Calculated properties

C2 Si1 Ti1 (P6₃mc), at the lattice parameters of HfSiC₂ | DFT-PBEsol | mean NN distance: 2.003 Å | Ti-site bond length averaged over the 4 nearest neighbours: 2.082 Å
δ′-dititanium nitride, +2.25% equibiaxial strain in (110), other strain components zero | DFT (r2SCAN) | mean NN distance: 2.074 Å | minimum distance from Ti to its nearest neighbors: 2.074 Å | longest Ti bond length in the first coordination shell: 2.100 Å
Cd5 S1 Se4 Sn1 Te1 (Cm), at the lattice parameters of Pb₅SnSTeSe₄ | DFT-PBEsol | mean NN distance: 2.618 Å | Cd-site bond length averaged over the 6 nearest neighbours: 3.080 Å
Co1 V1 (Pm3̄m), +3% uniaxial deformation along [111], cell otherwise fixed | DFT-PBEsol | mean NN distance: 2.482 Å | minimum distance from V to its nearest neighbors: 2.482 Å | longest V bond length in the first coordination shell: 2.548 Å
Co5 Fe1 Ga2 (I4/mmm), +2% uniaxial deformation along [100], cell otherwise fixed | DFT-PBEsol | mean NN distance: 2.433 Å | minimum distance from Co to its nearest neighbors: 2.417 Å | longest Co bond length in the first coordination shell: 2.946 Å
Bi₂O₂Se (bismuth oxyselenide) (I4/mmm), under +1.5% shear between [001] and [100] | hybrid DFT (HSE06) | mean NN distance: 2.484 Å | minimum distance from Se to its nearest neighbors: 3.248 Å | longest Se bond length in the first coordination shell: 3.876 Å
MoReS4, sheet, +1.5% biaxial strain in its plane | DFT (r2SCAN) | mean NN distance: 2.385 Å | height difference Δz between the highest and lowest atoms: 3.105 Å | minimum distance from S to its nearest neighbors: 2.372 Å | longest S bond length in the first coordination shell: 2.459 Å
Rh1 Ru1 Ti4 (P4/mmm), at the lattice parameters of Zr₄RuRh | DFT (r2SCAN) | mean NN distance: 2.840 Å | Ti-site bond length averaged over the 14 nearest neighbours: 3.132 Å
As2 Br2 Mo1 W1 (P3m1), +2% equibiaxial strain in (0001), other strain components zero | r2SCAN+D3(BJ) | mean NN distance: 2.578 Å | minimum distance from Mo to its nearest neighbors: 2.569 Å | longest Mo bond length in the first coordination shell: 2.596 Å
Cu1 Pt5 (P6̄2m), under +3.6% shear between [0001] and [11̄00] | DFT (r2SCAN) | mean NN distance: 2.732 Å | minimum distance from Pt to its nearest neighbors: 2.731 Å | longest Pt bond length in the first coordination shell: 2.837 Å
C₁₃H₆Se₁₂ (P1̄), at the lattice parameters of C₁₃H₆S₁₂ | rVV10 | mean NN distance: 1.491 Å | Se-site bond length averaged over the 2 nearest neighbours: 1.930 Å
VMo2PtS8 (P2/m), on the lattice of VMo2PtSe8 | r2SCAN+rVV10 | mean NN distance: 2.429 Å | S-site bond length averaged over the 3 nearest neighbours: 2.431 Å
Mg1 O6 Zn5 (C222), +1.6% equibiaxial strain in (010), other strain components zero | DFT (r2SCAN) | mean NN distance: 1.991 Å | minimum distance from O to its nearest neighbors: 1.983 Å | longest O bond length in the first coordination shell: 2.000 Å
S2 Tl1 Yb1 (P6₃/mmc), at the lattice parameters of CsYbS₂ | hybrid DFT (HSE06) | mean NN distance: 2.914 Å | Tl-site bond length averaged over the 6 nearest neighbours: 3.423 Å
Bi1 La1 O3 (P3̄m1), at the lattice parameters of YBiO₃ | DFT (r2SCAN) | mean NN distance: 2.344 Å | La-site bond length averaged over the 4 nearest neighbours: 2.315 Å
C12H8N2Te4 (P-1), +2% biaxial strain in the (001) plane, other dimensions held | r2SCAN+D3(BJ) | mean NN distance: 1.343 Å | minimum distance from Te to its nearest neighbors: 1.689 Å | longest Te bond length in the first coordination shell: 2.067 Å